PBE run on BiVO₄ (bismuth vanadate) (Cc, No. 9) finished: calculated density = 5.41 g/cc, E_compound − E_competing phases = 64 meV atom⁻¹, cohesive energy Ec = 5.32 eV atom⁻¹; vs observed: BiVO4 (pucherite, Pbcn): density = 6.69 g/cm³